Simulation summary

According to DFT-r2SCAN, HfZrTiNi₂Pd₂As₄ (space group Pm, #6) has a density of states at the Fermi energy including spin-orbit interaction of 0.12 per eV per atom.